Simulation summary

| Crystal | Symmetry | Case | Functional | Result |
|---|---|---|---|---|
| AsLu2Te | #166 | - | GGA-PBE | magnetization M 0.00 μ_B/atom |
| Rb2MoO4 | C2/m | - | r²SCAN | magnetization M 0.00 μ_B/atom |
| In3Y5 | #193 | - | GGA-PBE | atomic volume 29.4 Å³/atom |
| BrClTe2Zr2 | #31 | - | r²SCAN+rVV10 | E_f -1.38 eV atom⁻¹ |
| YTa5Ru4 | P4/mmm | - | GGA-PBEsol | theoretical band-gap energy 0.00 eV |
| surface of HO–Si(NH)(O)–CH2–Si–SH dimers strained by +0.5% | - | - | Quantum ESPRESSO (PBE, equivalent core) | O 1s chemical shift 0.42 eV; Si 2p CLS (right atom) 0.84 eV |
| Ge2Pd2Rb (001) surface | #139 | differently terminated | r²SCAN | surface formation energy 0.51 J/m^2 |
| Br2CSc2 | #166 | - | r²SCAN+rVV10 | sliding barrier ΔE_slide 0.93 meV/Å^2; barrier height for layer gliding (at the higher-barrier gap where there are two) 0.93 meV/Å^2 |